First-principles data

- FeCo₂Pt₃ in P4/mmm: GGA-PBEsol incompressibility 246 GPa
- Nb6BC3 in Amm2: PET-OMAD-S (machine-learned potential) incompressibility 253 GPa
- As₄S₃Se₃ in Cm: PET-OMat-S+D3(BJ) (machine-learned potential) incompressibility 30 GPa
- Rb₂KTaO₈ in I4̄2m: GGA-PBEsol incompressibility 32 GPa
- ScInGa₂O₆ in P3̄m1: GGA-PBEsol incompressibility 191 GPa
- HfZrTiSiO₈ in I4̄m2: MACE-MPA-0 (machine-learned potential) incompressibility 199 GPa
- Mg₃CdMnZnO₆ in Cm: PET-OMat-S (machine-learned potential) incompressibility 109 GPa
- SnSi2Ge3 in P3m1: PET-MAD-S 1.6 (machine-learned potential) incompressibility 67 GPa